Computed values

Within PBEsol ΔSCF on r²SCAN+rVV10 geometries, a C atom (bonded to 3 H and C; 1.8 Å above the adsorbate-free surface's top heavy atom) of intact adsorbed Ti(OiPr)4 on adsorbate-free β-Si3N4(0001) (adsorbed at a surface density of 0.67 × 10¹⁴ per cm²) (remark: its lab check passed, but had no case like this; the surface is metastable, as it has a lower form) is found to have a core-level C 1s binding energy (from the vacuum level of the adsorbate-free surface, calibrated to one measured line) of 290.72 eV.
A C atom (in C5H7CuO2; bonded to O and 2 C; one of 2 alike) of the adsorbed product of the step Si-H* + Cu(acac)2 → Si-Cu(acac)* + Hacac on H–Si(100)(2×1) with one Si–H bond per dimer atom (adsorbed at a surface density of 0.85 × 10¹⁴ per cm²) was studied in r²SCAN ΔSCF on r²SCAN+rVV10 geometries (remark: its lab check passed, but had no case like this; the product may have lower forms; less sure, as electrons probably drifted into a level that the hole pulls down), where its core-level C 1s binding energy (from the vacuum level of the adsorbate-free surface, calibrated to one measured line) equals 291.14 eV.
Within r²SCAN ΔSCF on r²SCAN+rVV10 geometries, a C atom (in C11H19O2; bonded to O and 2 C; one of 2 alike) of reacted 2,2,6,6-tetramethyl-3,5-heptanedione (enol) (split into C11H19O2 (on Mo) and H (on O)) on Mo(110)-(2×1) with 0.5 ML of O in threefold hollow sites (adsorbed at a surface density of 0.55 × 10¹⁴ per cm²) (remark: its lab check passed, but had no case like this; other products may be lower) is found to have a core-level C 1s binding energy (from the Fermi level, calibrated to one measured line) of 285.53 eV.
Within HSE06 ΔSCF on r²SCAN+rVV10 geometries, a C atom (in C5H7O2; bonded to 3 H and C; C-C 1.49 Å) of reacted acetylacetone (enol) (split into C5H7O2 (on Hf) and H (on O)) on hydroxylated monoclinic HfO2(-111), with 2.3 terminal OH, 2.3 bridging OH and 2.3 H2O per nm² (coverage 0.76 per nm²) (remark: its lab check passed, but had no case like this; other products may be lower) is found to have a core-level C 1s binding energy (from the vacuum level of the adsorbate-free surface, calibrated to one measured line) of 289.61 eV.